V₂Pt₂S₆TeSe (P1, #1) by r2SCAN+D3(BJ) => density of states within about 0.4 eV of the Fermi level 0.247 states/eV per atom, spin polarisation near the Fermi level 55.89 %, largest spin moment on one atom 1.228 μB
Ga₂Al₄N₅P (P3m1, #156) by DFT-HSE06 => density of states within about 0.4 eV of the Fermi level 0.029 states/eV per atom
Ru₆Cd₅P (Immm, #71) by DFT-HSE06 => density of states within about 0.4 eV of the Fermi level 0.480 states/eV per atom, spin polarisation near the Fermi level -45.75 %, largest spin moment on one atom 1.755 μB
TiAl3-type VPt₃, collinear AFM, moments changing sign from one (110) plane to the next by DFT-r2SCAN => density of states within about 0.4 eV of the Fermi level 0.828 states/eV per atom, largest spin moment on one atom 1.301 μB; vs experiment: VPt3 (phase not stated): ordered moment 1 μB (for V, 1.7 K, atomically ordered)
Co2Cu3NiAl6 (Pm) by DFT-PBEsol => density of states within about 0.4 eV of the Fermi level 0.392 states/eV per atom
TiCoGe (Pnma) by DFT-PBEsol => density of states within about 0.4 eV of the Fermi level 0.769 states/eV per atom
TiMo₃Se₆Te₂ (Imm2, #44) by TASK => density of states within about 0.4 eV of the Fermi level 0.425 states/eV per atom
MgNiZn₁₀ (Imm2, #44), same cell size and shape as NiPdZn₁₀ by DFT-HSE06 => density of states within about 0.4 eV of the Fermi level 0.166 states/eV per atom
HfNb₃O₈ (R3̄m, #166), under biaxial strain of -2% in the (0001) plane by DFT (LDA) => density of states within about 0.4 eV of the Fermi level 0.895 states/eV per atom
TaMoSi (Pnma, #62) by DFT-r2SCAN => density of states within about 0.4 eV of the Fermi level 0.631 states/eV per atom
InSnBi (Pnma, #62), +1.5% (010) biaxial strain, out-of-plane dimension fixed by OFR2 => density of states within about 0.4 eV of the Fermi level 0.557 states/eV per atom
In₅Ga₃P₈ (C2/m, #12) by BEEF-vdW (remark: doubtful) => density of states within about 0.4 eV of the Fermi level 0.455 states/eV per atom
Au₆In₅ (C2/m, #12), uniaxially strained by -4.5% along [100] by r2SCAN+SOC => density of states within about 0.4 eV of the Fermi level 0.322 states/eV per atom
V2CrFe9 (P4/mmm) by DFT-PBEsol (remark: doubtful: it relaxed to a cell whose proportions differ from the given one's by over 8%) => density of states within about 0.4 eV of the Fermi level 1.058 states/eV per atom, spin polarisation near the Fermi level -28.89 %, shear modulus (Hill average) 126.3 GPa, Young's modulus (Hill average) 323.3 GPa, elastic constant C11 347.8 GPa, elastic constant C12 203.0 GPa
Pd₂ScTe₃ (P3̄m1, #164) by TM (remark: doubtful: it relaxed to a cell whose proportions differ from the given one's by over 8%) => density of states within about 0.4 eV of the Fermi level 0.512 states/eV per atom
La₂SbSe (Fd3̄m, #227), under biaxial strain of +2.4% in the (001) plane by sX-LDA => density of states within about 0.4 eV of the Fermi level 0.393 states/eV per atom
γ-Ti3O5 (C2/c), -3.6% uniaxial strain along [100] by DFT-r2SCAN => density of states within about 0.4 eV of the Fermi level 0.629 states/eV per atom, energy relative to the unstrained cell 7.065 meV/atom, uniaxial stress, positive in tension -5.479 GPa
Fe3Pt2PdNi6 (Pmm2) by r2SCAN-L => density of states within about 0.4 eV of the Fermi level 0.819 states/eV per atom, spin polarisation near the Fermi level -61.92 %, largest spin moment on one atom 3.103 μB
Ge₃Bi₂Te₆ (R3m, #160), P = 6 GPa by optPBE-vdW => density of states within about 0.4 eV of the Fermi level 0.276 states/eV per atom
Pt3Ni5 (R3m), spins ferromagnetic by rMS-RPBEl => density of states within about 0.4 eV of the Fermi level 0.907 states/eV per atom, spin polarisation near the Fermi level -56.28 %, largest spin moment on one atom 1.029 μB
Cu6MgGe (Cmmm), P4/mmm order by DFT-PBEsol => density of states within about 0.4 eV of the Fermi level 0.301 states/eV per atom
HfZr3Mo2Si4 (Imma) by DFT-HSE06 => density of states within about 0.4 eV of the Fermi level 0.275 states/eV per atom
ZnAuAg₃ (Cm, #8), Cm site ordering, fraction of unlike pairs = 100% by N12 => density of states within about 0.4 eV of the Fermi level 0.265 states/eV per atom
Au₃TaSe₄ (Ima2, #46) by DFT (LDA) => density of states within about 0.4 eV of the Fermi level 0.397 states/eV per atom